## AgCd2InS4 in I-42m, at 3 GPa
TASK results
calculated lowest direct band-gap energy E_dir: 2.066 eV

## scheelite CaWO4, +0.75% shear strain between [001] and [110]
r²SCAN results
average nearest-neighbor distance: 1.896 Å
shortest Ca–neighbor distance in the first coordination shell: 2.429 Å
longest center-to-vertex distance in the Ca coordination polyhedron: 2.476 Å

## TiMo2Sn in Ama2
GGA-PBEsol results
density of states N(E) averaged over approximately EF ± 0.2 eV: 0.572 states/eV per atom
G_VRH: 90.37 GPa
modulus of elasticity (Hill average): 235.3 GPa
νH: 0.302
aggregate compressional wave velocity VP: 5.917 km s⁻¹
transverse acoustic velocity vT in polycrystalline form: 3.151 km s⁻¹

## ordered Ga0.5Al0.5N in P3m1
GGA-PBEsol results
effective mass of electrons: 0.23 m_e

## Cu2GeSTe2 in Cm
HSE results
volume per atom: 24.0 Å^3/atom

## Zr-Ni-Zn compound Zr2NiZn in P4/mmm
HSE results
ΔEf: -0.24 eV per atom

## Hf-Nb-Pd compound HfNbPd in P4/nmm
HSE results
density of states N(E) averaged over approximately EF ± 0.4 eV: 0.617 states/eV per atom

## Ni-Co-Cd compound NiCo2Cd3 in P4/mmm, on the lattice of NiCo2Al3
r²SCAN results
density of states N(E) averaged over approximately EF ± 0.2 eV: 0.570 states/eV per atom
spin polarization P close to the Fermi level: -30.28 %
largest local spin magnetic moment μ_spin: 1.096 μ_B

## TaNbNi in P4/nmm
HISS results
calculated Eg: 0.00 eV

## HfCu3S4 (hafnium copper sulfide) in P-43m
HSE results
volume per atom: 22.5 Å^3/atom

## Mn-Re-Rh-Al compound MnReRh4Al6 in I4/mmm
r²SCAN results
density of states N(E) averaged over approximately EF ± 0.4 eV: 0.307 states/eV per atom
spin polarization P close to the Fermi level: -20.27 %
frequency of the highest optical mode at Γ in the computed cell: 403.6 cm^-1
largest local spin magnetic moment μ_spin: 3.349 μ_B
ΔE_mix vs. P4/mmm MnRh2Al3 and P4/mmm ReRh2Al3: -40.96 meV per atom

## Hf-Ag-Pt-Zn compound HfAgPtZn in I-4m2
r²SCAN results
density of states N(E) averaged over approximately EF ± 0.2 eV: 0.502 states/eV per atom
Fermi velocity averaged over the Fermi surface: 5.402 10⁵ m/s
polarization-averaged intraband plasma energy: 4.873 eV
Drude plasma frequency for light polarized in the basal plane: 4.888 eV
Drude plasma energy ħω_p along the c axis: 4.845 eV
direction-averaged ρλ: 12.15 10⁻¹⁶ Ω m²

## NaF3 (sodium fluoride) in R-3m
GGA-PBEsol results
volume per atom: 11.7 Å^3/atom

## Y2PtCu in Fm-3m
mBEEF results
calculated Eg: 0.00 eV

## Zr-W-Ti compound Zr2WTi3 in R-3m
GGA-PBEsol results
volume per atom: 18.3 Å^3/atom

## Ti4AgInN2 (titanium silver indium nitride) in P-6m2
r²SCAN results
phonon contribution to the basal-plane electrical resistivity at room temperature: 44.17 μΩ·cm
e-ph resistivity at room temperature (I ∥ c): 66.08 μΩ·cm
λe-ph: 0.630
electronic mean free path ℓ at room temperature: 5.486 nm

## Cd1 Pb5 S5 Se1 in P3m1, +2% uniaxial strain along [0001]
MACE-MPA-0 (machine-learned potential) results
total energy per atom referenced to zero strain: 1.246 meV per atom
longitudinal stress in uniaxial tension (+) or compression (−): 0.726 GPa

## As3 B2 Ga2 Sb1 in R3m
HSEsol results
calculated Eg: 0.77 eV

## Bi1 Br2 La1 O2 in P4mm
DD-r2SCANH results
calculated lowest direct band-gap energy E_dir: 3.946 eV

## V2Cu3Zn in P4/mmm
r2SCAN+rVV10 results
volume per atom: 12.2 Å^3/atom

## BeCu2SnTe4 (beryllium copper tin telluride) in I-4
GGA-PBEsol results
frequency of the lowest Γ-point optical mode (negative values denote imaginary frequencies): 55.67 cm^-1

## Ge3 Pb1 Si3 Sn1 in Pm
HSE results
volume per atom: 25.0 Å^3/atom

## ZrSnPtS6 in P3m1
rev-vdW-DF2 results
calculated lowest direct band-gap energy E_dir: 1.160 eV

## As2 Cd1 O6 Pb1 in R3, on the lattice of CdSb2PbO6
r²SCAN results
remark: without LO-TO splitting
highest-frequency Γ mode without LO–TO splitting: 763 cm^-1